BaSrGa2Si2 [P-3m1], (0001) slab, outermost layer half a layer of Ba, subsurface Ga | DFT-r2SCAN | direction-averaged surface stress (tensile positive): 0.9 N/m
HfNiCuIn [F-43m], (110) slab, outermost layer HfNiCuIn, subsurface HfNiCuIn | DFT-r2SCAN | direction-averaged surface stress (tensile positive): 2.2 N/m
NaCl-type LaS, (110) slab, outermost layer half a layer of LaS, subsurface LaS | r2SCAN+rVV10 | direction-averaged surface stress (tensile positive): 0.8 N/m
Mg [Im-3m], (110) surface, ending in Mg over Mg | DFT-r2SCAN | direction-averaged surface stress (tensile positive): 1.2 N/m
ScCuAu [I4mm], (110) surface, ending in ScCuAu over ScCuAu | DFT-r2SCAN | direction-averaged surface stress (tensile positive): 1.8 N/m
Sr3CaIr2O9 [P2_1/c], (100) slab, outermost layer half a layer of Ca, subsurface O and Sr | DFT-r2SCAN | direction-averaged surface stress (tensile positive): 0.8 N/m
Ca2FePtO6 [P2_1/c], (010) slab, outermost layer 2 O, subsurface Ca | DFT-r2SCAN | direction-averaged surface stress (tensile positive): 0.1 N/m
safflorite (CoAs2) [Pnnm], (010) slab, outermost layer As, subsurface Co | DFT-r2SCAN | direction-averaged surface stress (tensile positive): 0.7 N/m
MgRuO4 [P2/c], (110) slab, outermost layer 2 O (out of 3 O), subsurface O (out of 3 O) and O | DFT-r2SCAN | direction-averaged surface stress (tensile positive): 0.9 N/m
Zr6In2N [Fm-3m], (110) slab, outermost layer half a layer of Zr, subsurface Zr2In2N | DFT-r2SCAN | direction-averaged surface stress (tensile positive): 1.4 N/m
Ca4MgRh [C2/c], (001) slab, outermost layer Ca, subsurface Ca and MgRh | DFT-r2SCAN | direction-averaged surface stress (tensile positive): 0.4 N/m
TmRuB2 [Pnma], (100) slab, outermost layer Tm, subsurface 2 B | DFT-r2SCAN | direction-averaged surface stress (tensile positive): 3.2 N/m
Gd2Ni2In [Cmmm], (010) slab, outermost layer half a layer of In, subsurface Gd | DFT-r2SCAN | direction-averaged surface stress (tensile positive): 0.6 N/m
Ga [Cmce], (001) surface, ending in Ga over Ga | DFT-r2SCAN | direction-averaged surface stress (tensile positive): 0.5 N/m
YRu2RhB2 [Cmmm], (001) surface, ending in half a plane of YB2 over Ru2Rh | DFT-r2SCAN | direction-averaged surface stress (tensile positive): 0.3 N/m
Y3RhSi2 [Pnma], (101) slab, outermost layer Y, subsurface Y and YSi2 | DFT-r2SCAN | direction-averaged surface stress (tensile positive): 0.0 N/m
IrGe2 [C2/m], (010) slab, outermost layer half a layer of IrGe2, subsurface IrGe2 | DFT-r2SCAN | direction-averaged surface stress (tensile positive): 0.6 N/m
Ti3NbN4 [Pm-3m], (110) surface, ending in half a plane of Ti2N2 over TiNbN2 | DFT-r2SCAN | direction-averaged surface stress (tensile positive): 2.7 N/m
B1 HfC, (110) slab, outermost layer half a layer of HfC, subsurface HfC | DFT-r2SCAN | direction-averaged surface stress (tensile positive): 1.0 N/m
LaMgPd [P-62m], (10-10) slab, outermost layer La, subsurface Pd | DFT-r2SCAN | direction-averaged surface stress (tensile positive): 0.5 N/m
ScNiSi [Pnma], (001) slab, outermost layer Sc, subsurface Si | DFT-r2SCAN | direction-averaged surface stress (tensile positive): 1.4 N/m
Ti4NiIr3 [I4/mmm], (114) slab, outermost layer Ti4NiIr3, subsurface Ti4NiIr3 | DFT-r2SCAN | direction-averaged surface stress (tensile positive): 3.0 N/m
ceria (CeO2), (331) slab, outermost layer O, subsurface Ce | DFT-r2SCAN | direction-averaged surface stress (tensile positive): 1.9 N/m
BaSr2SnO [P4/mmm], (100) slab, outermost layer half a layer of BaSrO, subsurface SrSn | r2SCAN+rVV10 | direction-averaged surface stress (tensile positive): 0.7 N/m
Fe5CoGe6 [P2/m], (100) slab, outermost layer 0.5 Ge (out of FeGe3), subsurface half a layer of FeCo, FeGe2.5 (out of FeGe3) and 2 Fe | DFT-r2SCAN | direction-averaged surface stress (tensile positive): 0.3 N/m
K5AuP2 [P6_3/mmc], (10-11) slab, outermost layer K, subsurface K, K and KP | r2SCAN+rVV10 | direction-averaged surface stress (tensile positive): 0.3 N/m
Sc2MoO6 [P4_2/mnm], (110) slab, outermost layer O, subsurface 2 O | DFT-r2SCAN | direction-averaged surface stress (tensile positive): 1.2 N/m
Ba3GeO [I4/mcm], (101) slab, outermost layer half a layer of BaGe, subsurface Ba | r2SCAN+rVV10 | direction-averaged surface stress (tensile positive): 0.5 N/m
Y3RuPd2 [P4/mmm], (100) slab, outermost layer half a layer of RuPd2, subsurface 3 Y | DFT-r2SCAN | direction-averaged surface stress (tensile positive): 0.4 N/m
Heusler Cu2MnSn, (110) slab, outermost layer Cu2MnSn, subsurface Cu2MnSn | DFT-r2SCAN | direction-averaged surface stress (tensile positive): 2.9 N/m
PtS-type PtO, (100) slab, outermost layer half a layer of PtO2, subsurface Pt | DFT-r2SCAN | direction-averaged surface stress (tensile positive): 2.2 N/m
FeAl6 [Cmcm], (001) surface, ending in half a plane of Al over Al | DFT-r2SCAN | direction-averaged surface stress (tensile positive): 2.6 N/m